First-principles data

formula  system  functional  remark  result
methylated amorphous SiO₂ with 2.8 Si-CH₃/nm² and 1.4 OH/nm² (model of SiOCH)  reaction Mo(PhEt)2 → Mo(PhEt)* + PhEt (Mo(PhEt)2 = bis(ethylbenzene)molybdenum), 1.45 nm² cell, gas at 10 Pa  transition-state theory on rev-vdW-DF2//r2SCAN+rVV10  this method missed its lab check on sticking probabilities; a higher saddle may lie on the way; a lower path may exist; an approximate top, which may be no true saddle; one patch of a glass that a learned potential made; the saddle covers only part of the step; the saddle may be that of another motion; the slab may have a lower form  log10 of the site-normalized net reaction rate in s⁻¹ at 150 °C, with competing channels neglected -22.1; log10 of the site-normalized net reaction rate in s⁻¹ at 250 °C, with competing channels neglected -17.8; log10 of the site-normalized net reaction rate in s⁻¹ at 350 °C, with competing channels neglected -15.0; log10 of the site-normalized net reaction rate in s⁻¹ at 450 °C, with competing channels neglected -13.1
bare Cu(111)  reaction Al(iBu)3 → C12H26Al* + H* (by C-H scission; Al(iBu)3 = triisobutylaluminium) at a full inhibitor layer of aniline (bound by aniline → C6H6N* + ½ H2; 5.4 per nm²), 1.48 nm² cell, gas at 10 Pa  transition-state theory on optB88-vdW//r2SCAN+rVV10  not checked against measurements; a surface atom is drawn up, over an unknown barrier; an unconfirmed saddle; assumes that the H is carried off; other bonds change too; with estimated vibrations  log10 of the site-normalized net reaction rate in s⁻¹ at 150 °C, with competing channels neglected -13.1; log10 of the site-normalized net reaction rate in s⁻¹ at 250 °C, with competing channels neglected -11.0; log10 of the site-normalized net reaction rate in s⁻¹ at 350 °C, with competing channels neglected -9.6